Calculated properties

Formula  Space group  System  Method  Result
Bi4TeS5  -  2D form  DFT-PBE  hole mass (harmonic mean over directions) 1.066 m_e; energy of mixing from Bi2Te3 and Bi2S3 as such sheets 47.92 meV/atom
tetragonal SrPd2Ge2(100)  I4/mmm, #139  thickness t = 8.7 Å  DFT-PBEsol  work function 3.9 eV